Computed values

Cl_O (next to 2 Mn and 1 Pd) in a sheet of MnO₄Pd (1 in 24) was studied in r²SCAN (remark: not the ground state; doubtful), where its E_vac − E_VBM equals 6.44 eV.
A (010)-oriented surface of monoclinic ordered GaP₀.₅As₀.₅ [P2₁/m, #11] (17.6 Å film) was studied in HSE, where its E_vac − E_VBM equals 5.22 eV.
Within HSE, a (010)-oriented surface of monoclinic Pb₃Se₄Sn [C2/m, #12] (8.6 Å film) is found to have an E_vac − E_VBM of 4.81 eV.
Within HSE12s+SOC, a (100)-oriented surface of tetragonal AlAs₅Ga₂In₂ [I4̄m2, #119] (4.1 Å film) is found to have an E_vac − E_VBM of 5.61 eV.
A (100)-oriented surface of orthorhombic CaGa₂Ru [Pnma, #62] (7.3 Å film) was studied in HSE, where its E_vac − E_VBM equals 4.27 eV.
Within HSE, a (010)-oriented surface of monoclinic Pb₄SSeTe₂ [Cm, #8] (8.8 Å film) is found to have an E_vac − E_VBM of 4.95 eV.
A (100)-oriented surface of tetragonal ordered Mg₀.₂Zn₀.₈Se [I4̄, #82] (4.5 Å film) was studied in DFT-LDA, where its E_vac − E_VBM equals 5.91 eV.
A sheet of SrS2O6 [R3] (2 layers) was studied in HSE06+D3, where its E_vac − E_VBM equals 9.08 eV.
Within HSE12s, a (110) film of TiIrO4 (about 9 Å thick ({100} on the underlying tetragonal axes)) is found to have an E_vac − E_VBM of 7.59 eV.
Within r²SCAN, an atomically thin sheet of BiSbSeTe₂ (remark: doubtful) is found to have an E_vac − E_VBM of 5.36 eV.
A sheet of ZnB2C8N8 [P-3m1] (1 layer) was studied in SCAN+rVV10, where its E_vac − E_VBM equals 10.10 eV.
Within HISS, a (112̄0)-oriented surface of rhombohedral GeMgO₆Y₂ [R3̄, #148] (10.8 Å film) is found to have an E_vac − E_VBM of 7.86 eV.
Within HISS, the (001) surface of GdLuO3 [Pnma] (11.2 Å film) is found to have an E_vac − E_VBM of 6.40 eV.
A (112̄0)-oriented surface of trigonal Cd₂MgS₂Te [P3m1, #156] (6.4 Å film) was studied in PBEsol+D3, where its E_vac − E_VBM equals 5.46 eV.
Within GAM, a (100)-oriented surface of orthorhombic potassium cuprate(III) (KCuO₂) [Cmcm, #63] (4.5 Å film) is found to have an E_vac − E_VBM of 3.22 eV.
Within BLYP+D3(BJ), the (010) surface of CsLiCdO2 [P-1] (22.5 Å film) is found to have an E_vac − E_VBM of 3.27 eV.